First-principles data

ZrSSe (S/Zr/Se, bottom to top) atop monolayer SnSe₂, AbC CaB stacking, site letters run upward, cations lowercase and anions uppercase, layers constrained to equal in-plane lattice constants
functional: HSE06-D3(BJ) on r2SCAN+rVV10 geometries
remark: not checked against measurements; sensitive to the layer spacing, which this method didn't relax
ΔE_stack vs. AbC AbC: 119.57 meV per unit cell